Simulation summary

| formula | space group | system | method | result |
|---|---|---|---|---|
| CrIn2F5 | P-1 | - | r2SCAN+U+rVV10 | rms vibrational amplitude of indium along a single axis at T = 298 K 0.166 Å; rms vibrational amplitude of chromium along a single axis at T = 298 K 0.108 Å; rms vibrational amplitude of fluorine along a single axis at T = 298 K 0.143 Å |
| SnSrS3 | Cmcm | temp. 300 K | r2SCAN meta-GGA | median vg of heat-carrying phonons along the direction of lowest κ 1.9 km/s; median relaxation time τ of the heat carriers in the most thermally resistive direction 18 ps |
| Mn2YO5 | Pbam | - | r2SCAN+U and HSE06 | vibrational frequency with the highest IR intensity 447 1/cm; integrated molar absorption coefficient of the strongest IR band 1769 km/mol; sum of IR intensities 7058 km/mol; frequency of the highest polar LO mode 738 1/cm |
| stumpflite (PtSb) | - | - | PBEsol + spin-orbit coupling | temperature coefficient of resistance (TCR) at 300 K 0.34 % per K; electrical resistivity at 77 K 4.3 μΩ-cm; 8 nm wire resistivity at 300 K along the best of three axes 32 μΩ-cm; current-weighted carrier mean free path ℓ (300 K) 6.3 nm; Drude scattering time τ at 300 K 6.8 fs; Wiedemann–Franz estimate of κe at T = 300 K 37 W/m-K |